Simulation summary

When the reaction O-H* + BF3 → O-BF2* + HF (first ligand exchange) on low-cristobalite SiO$_{2}$(101) carrying 4.9 single (Q³) SiOH groups per 100 Å² (1.63 nm² cell) is calculated with transition-state theory on rev-vdW-DF2//r2SCAN+rVV10 (remark: r2SCAN+rVV10 missed its lab check on barriers), the common logarithm of the reaction rate in s⁻¹ per open site under 1 Torr of reactant gas at 100 °C is 0.0, the common logarithm of the reaction rate in s⁻¹ per open site under 1 Torr of reactant gas at 200 °C is 0.1, the common logarithm of the reaction rate in s⁻¹ per open site under 1 Torr of reactant gas at 300 °C is 0.2, the common logarithm of the reaction rate in s⁻¹ per open site under 1 Torr of reactant gas at 400 °C is 0.2, the log10(k/s⁻¹) from the adsorbed state at 100 °C is 4.7 and the log10(k/s⁻¹) from the adsorbed state at 200 °C is 6.3.